Computed values

PBEsol predicts that In4Se2S3 [P-3m1] has a formation enthalpy of -0.50 eV/atom.